DFT results

| Compound | Theory | Remark | Result |
|---|---|---|---|
| a single Ag adatom on Ta(110) under 1.5% of biaxial tension | PBEsol | not checked against measurements | activation energy for adatom hopping along the easiest direction 0.304 eV |
| Al monomer on the bare WC(0001) surface with W termination | rev-vdW-DF2 | the same calculation in r2SCAN+rVV10 missed its lab check on barriers | activation energy for adatom hopping along the easiest direction 0.147 eV |
| single Fe adatom on clean tetragonal W$_{2}$N(001) (β-Mo$_{2}$N structure) | rev-vdW-DF2 | the same calculation in r2SCAN+rVV10 missed its lab check on barriers; the adatom is metastable, as it's lower once it enters or rearranges the surface; the surface is metastable, as it has a lower form | activation energy for adatom hopping along the easiest direction 0.974 eV |
| lone Ti adatom on 3% biaxially compressed Cu(111) | PBEsol | not checked against measurements | activation energy for adatom hopping along the easiest direction 0.005 eV |
| a single H adatom on Pt(100) | r²SCAN+rVV10 | this method missed its lab check on barriers | activation energy for adatom hopping along the easiest direction 0.199 eV |
| single Ga atom adsorbed on monolayer 1T-PtS$_{2}$ | r²SCAN+rVV10 | this method missed its lab check on barriers; may depend on the cell and k-mesh | activation energy for adatom hopping along the easiest direction 0.124 eV |
| one adsorbed Zn atom on an Zr(0001) substrate | RPBE | the same calculation in r2SCAN+rVV10 missed its lab check on barriers; the program warned about an electronic state; the slab's magnetism may be an artefact | activation energy for adatom hopping along the easiest direction 0.123 eV |
| a single In adatom on TiN(111), with a full layer of F in the places of the next N | RPBE | the same calculation in r2SCAN+rVV10 missed its lab check on barriers; an idealized termination | activation energy for adatom hopping along the easiest direction 0.052 eV |
| a single Mn adatom on monolayer WSe2 under 3% of biaxial tension | PBEsol | the same calculation in r2SCAN+rVV10 missed its lab check on barriers; a closer site of lower spin may have been missed | activation energy for adatom hopping along the easiest direction 0.310 eV |
| one adsorbed Fe atom on an Rh(100) substrate | PBEsol | the same calculation in r2SCAN+rVV10 missed its lab check on barriers | activation energy for adatom hopping along the easiest direction 0.909 eV; adatom–surface atom exchange barrier, E$_{ex}$ 1.363 eV |
| one adsorbed Pb atom on an Mo(110) substrate | RPBE | the same calculation in r2SCAN+rVV10 missed its lab check on barriers | activation energy for adatom hopping along the easiest direction 0.255 eV |
| single Si adatom on Si(100)-(2×1), with one H on each dimer atom | HSE06//r²SCAN+rVV10 | the same calculation in r2SCAN+rVV10 missed its lab check on barriers; the adatom is metastable, as it's lower once it enters or rearranges the surface; it may sink or react before it hops; it has partly or wholly broken a bond of the surface | activation energy for adatom hopping along the easiest direction 1.084 eV; hopping diffusion barrier E$_{hop}$ along the next-easiest direction after the easiest 1.295 eV |
| lone Al adatom on 3% biaxially compressed Ir(111) | r²SCAN+rVV10 | not checked against measurements | activation energy for adatom hopping along the easiest direction 0.185 eV |
| single Au atom adsorbed on monolayer 1T-HfS$_{2}$ | PBEsol | the same calculation in r2SCAN+rVV10 missed its lab check on barriers | activation energy for adatom hopping along the easiest direction 0.235 eV |
| a single Al adatom on Al(111) with Mo in a quarter of its top layer | RPBE | not checked against measurements; the added element's arrangement is assumed | activation energy for adatom hopping along the easiest direction 0.459 eV; adatom–surface atom exchange barrier, E$_{ex}$ 0.103 eV |
| one adsorbed B atom on an W(110) substrate | r²SCAN+rVV10 | this method missed its lab check on barriers | activation energy for adatom hopping along the easiest direction 1.192 eV |